## Ra₃USe₇ (radium uranium selenide) (Imm2)
r2SCAN+rVV10 results
effective mass of electrons along the crystallographic a axis: 0.19 m₀
m_e* along c: 1.1 m₀

## CuC₃H₆S₃I (P1̄)
r2SCAN+rVV10 results
effective mass of electrons at an angle of 14° to the normal of the ab plane: 3.3 m₀
effective electron mass at 10° to the a direction: 6.0 m₀
electron effective mass at 4° from the normal to the ac plane: 27 m₀

## C₁₉H₁₁NO₃ (P1̄)
r2SCAN+rVV10 results
effective mass of electrons at an angle of 11° to [101̄]: 2.8 m₀
electron effective mass at 20° from the normal to the ac plane: 6.5 m₀
effective mass of electrons at an angle of 26° to [110]: 8.5 m₀

## Ca₂BaGeBr₈ (P2/m)
r2SCAN+rVV10 results
conduction-band effective mass along the [101̄] axis: 0.32 m₀
effective mass of electrons at an angle of 2° to [101]: 4.0 m₀

## LiBrCl4 (P-1)
r2SCAN+rVV10 results
m_e* along c: 0.20 m₀
effective mass of electrons at an angle of 12° to [11̄0]: 3.3 m₀

## Rb3NaAg2As2 (Pm)
r2SCAN+rVV10 results
electron m* (∥ b): 0.21 m₀
effective mass of electrons at an angle of 11° to the normal of the ab plane: 0.42 m₀
effective electron mass at 11° to the a direction: 0.47 m₀

## RbFeCl₄ (rubidium tetrachloroferrate(III)) (Pnma)
r2SCAN+U+rVV10 results
electron m* (∥ b): 34 m₀

## CsBe2UF8 (R32)
r2SCAN+U results
electron eff. mass (ab plane): 2.6 m₀
m_e* along c: 3.4 m₀

## Pd₂OCl₂ (palladium(II) oxychloride) (I4₁/amd)
r²SCAN results
electron eff. mass (ab plane): 3.0 m₀
m_e* along c: 0.96 m₀

## SrV₆O₁₁ (strontium vanadium oxide) (P2₁/m)
r2SCAN+U results
effective electron mass at 20° to the a direction: 3.7 m₀
electron m* (∥ b): 6.0 m₀
effective mass of electrons at an angle of 20° to the normal of the ab plane: 6.2 m₀

## AgZrF6 (P-1)
r²SCAN results
electron effective mass at 6° from the c axis: 13 m₀
effective electron mass at 7° to the a direction: 29 m₀

## Sn₅K₃Cl₃F₁₀ (Cmcm)
r2SCAN+rVV10 results
m_e* along c: 0.67 m₀
effective mass of electrons along the crystallographic a axis: 0.79 m₀
electron m* (∥ b): 5.4 m₀

## EuBeH₄ (europium beryllium hydride) (Pnma)
r²SCAN results
electron m* (∥ b): 0.99 m₀
m_e* along c: 1.1 m₀
effective mass of electrons along the crystallographic a axis: 1.3 m₀

## AcPdI (actinium palladium iodide) (R3̄m)
r2SCAN+rVV10 results
electron eff. mass (ab plane): 1.3 m₀
m_e* along c: 0.71 m₀

## KFe₂S₃ (potassium iron sulfide) (Cmcm)
r²SCAN results
m_e* along c: 11 m₀
effective mass of electrons along the crystallographic a axis: 18 m₀
electron m* (∥ b): 24 m₀

## C₁₂H₁₅NOS (P1̄)
r2SCAN+rVV10 results
effective mass of electrons at an angle of 3° to [11̄1]: 1.4 m₀
effective mass of electrons at an angle of 26° to [111]: 3.3 m₀
effective mass of electrons at an angle of 12° to [11̄1̄]: 14 m₀